First-principles data

[r²SCAN] FeCo2NiN [#123], lattice parameters set to FeCo2PdN values: net moment = 1.38 μB per atom
[optB88-vdW] BaLaRuO4 [#107]: net moment = 0.09 μB per atom
[GGA-PBEsol] YMn2Cu [#160], lattice parameters set to YMn2Zn values (remark: doubtful): net moment = 0.03 μB per atom
[optB86b-vdW] Co4CuAgAl4 [#6]: net moment = 0.28 μB per atom
[HSE12s] Sc3Rh3Fe2CoCd3 [#44] (remark: doubtful: it relaxed to a cell whose proportions differ from the given one's by over 8%): net moment = 0.58 μB per atom
[GGA-PBEsol] PdNi2Al [P4/mmm], at 5 GPa: net moment = 0.15 μB per atom
[WC] WCr5 [Cmmm] (remark: doubtful: the run may have ended in a false, metastable or unconverged electronic or spin state): net moment = 0.00 μB per atom
[LDA+SOC] HfCo2Au [#123]: net moment = 0.21 μB per atom
[r²SCAN] Ba3CaFe2Se9 [#156] (remark: not the ground state): net moment = 0.00 μB per atom
[SCAN] Mg4Mn4Sn3Ge [#107]: net moment = 1.27 μB per atom
[HSE] Mn2CoB2 [#65]: net moment = 1.61 μB per atom
[GGA-PBEsol] VCo2Zn [#225]: net moment = 0.25 μB per atom
[r²SCAN] CoPdNi2 [#160], under biaxial strain of +1.2% in the (0001) plane: net moment = 0.93 μB per atom
[BLYP] Zr2Ti2CoIrSi4 [#21]: net moment = 0.12 μB per atom
[GGA-PBEsol] Sc2CrAuC [#123], P = 4 GPa: net moment = 0.31 μB per atom
[TASK] Cu2NiI4 [#121]: net moment = 0.00 μB per atom
[PBEsol+SOC] LuNiF6 [#148]: net moment = 0.13 μB per atom
[TM] CaFe2Al3 [#123], lattice parameters set to CaRu2Al3 values: net moment = 0.60 μB per atom
[TASK] spinel CdV2O4 (remark: not the ground state): net moment = 0.57 μB per atom
[r²SCAN] TiAg [Pmma]: net moment = 0.68 μB per atom
[LDA+U] NiC2N2SeS [#8]: net moment = 0.29 μB per atom
[LDA] Cs2FeGeTe4 [#121]: net moment = 0.50 μB per atom
[GGA-PBEsol] TaCo2Ni [#123]: net moment = 0.19 μB per atom
[HSE] Ni3Ag3O4 [R-3m] (remark: doubtful: the cell isn't fully relaxed): net moment = 0.50 μB per atom